Calculated properties

| Compound | Space group | System | Functional | Remark | Result |
|---|---|---|---|---|---|
| WSr$_3$N$_4$ | Pmn2$_1$ | $\mathrm{W_{N}}$ center, site 4b at 0.2 0.69 0.55 | r²SCAN with HSE06 band edges | further charges may be stable | number of unpaired spins in charge state +2 1; number of unpaired spins in charge state 0 1; number of unpaired spins in charge state -2 1 |
| ferroelectric orthorhombic ZrO$_2$ | - | $\mathrm{Nb_{Zr}}$ center | r²SCAN with HSE06 band edges | - | number of unpaired spins in charge state +1 0.00; number of unpaired spins in charge state 0 1; number of unpaired spins in charge state -1 2 |
| GaCd$_2$AgS$_4$ | I$\bar{4}$2m | $\mathrm{Cd_{Ga}}$ center | r²SCAN with HSE06 band edges | - | number of unpaired spins in charge state 0 1; number of unpaired spins in charge state -1 0.00 |
| BaZnBO$_3$F | P$\bar{6}$ | $\mathrm{v_{B}}$ center | r²SCAN with HSE06 band edges | further charges may be stable | number of unpaired spins in charge state +2 1; number of unpaired spins in charge state +1 0.00; number of unpaired spins in charge state 0 1; number of unpaired spins in charge state -3 0.00 |
| AgSO$_3$F | P2$_1$ | $\mathrm{O_{F}}$ center, site 2a at 0.26 0.12 0.53 | r²SCAN with HSE06 band edges | further charges may be stable | number of unpaired spins in charge state 0 1; number of unpaired spins in charge state -1 0.00 |
| half-Heusler AlLiGe | - | $\mathrm{v_{Al}}$ center | r²SCAN with HSE06 band edges | further charges may be stable | number of unpaired spins in charge state -1 2; number of unpaired spins in charge state -2 1 |
| AlMg$_2$CuSe$_4$ | I$\bar{4}$2m | $\mathrm{Li_{Mg}}$ center | r²SCAN with HSE06 band edges | - | number of unpaired spins in charge state 0 1; number of unpaired spins in charge state -1 0.00 |
| Te$_2$SO$_7$ | Pmn2$_1$ | $\mathrm{O_{i}}$ center | r²SCAN+rVV10 with HSE06 band edges | further charges may be stable | number of unpaired spins in charge state +1 1; number of unpaired spins in charge state 0 0.00; number of unpaired spins in charge state -2 0.00 |
| AlZnPSe | R3m | $\mathrm{P_{Se}}$ center | r²SCAN with HSE06 band edges | - | number of unpaired spins in charge state 0 1; number of unpaired spins in charge state -1 0.00 |
| Ga$_2$ZnSe$_4$ | P$\bar{4}$2m | $\mathrm{Co_{Zn}}$ center | r²SCAN with HSE06 band edges | further charges may be stable | number of unpaired spins in charge state +1 4; number of unpaired spins in charge state 0 3; number of unpaired spins in charge state -1 2 |
| CuAu-ordered AlInAs$_2$ | - | $\mathrm{Al_{i}}$ center | r²SCAN+rVV10 with HSE06 band edges | further charges may be stable | number of unpaired spins in charge state +3 0.00; number of unpaired spins in charge state +2 1; number of unpaired spins in charge state +1 0.00 |
| HfBa$_2$Se$_2$S$_2$ | I4/mmm | $\mathrm{N_{S}}$ center | r²SCAN+rVV10 with HSE06 band edges | further charges may be stable | number of unpaired spins in charge state 0 1; number of unpaired spins in charge state -1 0.00 |
| Bi$_2$BaB$_4$O$_{10}$ | P2$_1$/c | $\mathrm{Pb_{Bi}}$ center, site 4e at 0.27 0.65 0.63 | r²SCAN with HSE06 band edges | - | number of unpaired spins in charge state +1 0.00; number of unpaired spins in charge state 0 1; number of unpaired spins in charge state -1 0.00 |
| CuAsO4 | C2/m | As on Cu's site | r²SCAN+rVV10 with HSE06 band edges | further charges may be stable | number of unpaired spins in charge state +2 0.00; number of unpaired spins in charge state +1 1; number of unpaired spins in charge state 0 0.00 |
| TaYBa$_2$O$_6$ | I4/m | $\mathrm{Mg_{Y}}$ center | r²SCAN with HSE06 band edges | - | number of unpaired spins in charge state +2 1; number of unpaired spins in charge state +1 0.00; number of unpaired spins in charge state -1 0.00 |
| pyrochlore Sn$_2$Lu$_2$O$_7$ | - | $\mathrm{Zr_{Lu}}$ center | r²SCAN with HSE06 band edges | - | number of unpaired spins in charge state +1 0.00; number of unpaired spins in charge state 0 1; number of unpaired spins in charge state -1 0.00 |
| barytocalcite barium calcium carbonate | - | La-for-Ca substitution | r²SCAN with HSE06 band edges | further charges may be stable | number of unpaired spins in charge state +1 0.00; number of unpaired spins in charge state -1 0.00; number of unpaired spins in charge state -2 1; number of unpaired spins in charge state -3 0.00 |
| Ag$_2$CaO$_4$ | I4$_1$/a | $\mathrm{Ca_{i}}$ center | r²SCAN with HSE06 band edges | further charges may be stable | number of unpaired spins in charge state +2 0.00; number of unpaired spins in charge state +1 1; number of unpaired spins in charge state 0 0.00 |
| Zr$_3$La$_4$O$_{12}$ | P1 | $\mathrm{Hf_{La}}$ center, site 1a at 0.56 0.09 0.26 | r²SCAN with HSE06 band edges | - | number of unpaired spins in charge state +1 0.00; number of unpaired spins in charge state 0 1; number of unpaired spins in charge state -1 0.00 |
| coesite (SiO2) | C2/c | F on O's site, site 8f at 0.21 0.46 0.98 | r²SCAN with HSE06 band edges | - | number of unpaired spins in charge state +1 0.00; number of unpaired spins in charge state 0 1; number of unpaired spins in charge state -1 0.00 |
| Ca$_3$SrO$_4$ | Pm$\bar{3}$m | $\mathrm{N_{O}}$ center, site 1b at 0.5 0.5 0.5 | r²SCAN with HSE06 band edges | - | number of unpaired spins in charge state +1 2; number of unpaired spins in charge state 0 1; number of unpaired spins in charge state -1 0.00 |
| B6As | R-3m | O on As's site | r²SCAN with HSE06 band edges | - | number of unpaired spins in charge state +1 0.00; number of unpaired spins in charge state 0 1; number of unpaired spins in charge state -1 0.00 |
| Ta$_2$ZnO$_6$ | Pbcn | $\mathrm{W_{Ta}}$ center, site 4c at 0 0.44 0.25 | r²SCAN with HSE06 band edges | further charges may be stable | number of unpaired spins in charge state +1 0.00; number of unpaired spins in charge state 0 1 |
| Al$_5$Bi$_3$O$_{12}$ | Ia$\bar{3}$d | $\mathrm{Cl_{O}}$ center | r²SCAN with HSE06 band edges | - | number of unpaired spins in charge state +1 0.00; number of unpaired spins in charge state 0 1; number of unpaired spins in charge state -1 0.00 |